Calculated properties

[r2SCAN] LaPtGe3 (space group I4mm), +1.5% uniaxial strain along [001]: mean atomic volume = 20.4 Å^3/atom
[r2SCAN] LiNbO3-type magnesium metasilicate, under 1.5 GPa: relative volume change = -0.609 %
[r²SCAN+rVV10] AuRbSSe (space group Pmc2₁, orthorhombic) (remark: doubtful): hole conductivity effective mass (directional harmonic mean) = 4.101 m_0
[r²SCAN+D3(BJ)-ATM] CaO₈Sc₄Sr (space group F-43m, cubic): static k value = 17.1
[HSE06+D3(BJ)] ClHLu (space group R-3m, rhombohedral): calculated band gap = 0.00 eV
[r2SCAN] BFe₆Ge₂ (space group P-62m, hexagonal): net magnetic moment μ = 1.53 μB per atom
[r2SCAN] Be₂F₅Rb (space group C2, monoclinic): lowest optical-branch frequency at the BZ center (negative for an imaginary mode) = 56.74 cm^-1, direction-averaged optical dielectric constant = 1.840, direction-averaged n(0) = 1.357; vs lab value: Be2F5Rb (phase not stated): refractive index 1.332 (mean index)
[MACE-MPA-0 (machine-learned potential)] Mg₂Pb₅S₅Se₂ (space group R3m, rhombohedral) (remark: without LO-TO splitting): highest Γ-point phonon frequency = 302 cm^-1